{"formula": "LiCaAs", "sg": "P63/mmc", "xc": "DFT-PBEsol", "formation energy [eV/atom]": -1.1}